Simulation summary

Calculations on the (100) surface of UPd2Ge2 (I4/mmm) (6.1 Å film) with GGA-PBEsol (remark: not the ground state) yield a surface formation energy of 1.7 J m⁻².

With PBEsol0, we obtain for cubic LiCu₃ZrTe₄ (No. 215) a calculated bandgap of 2.8 eV.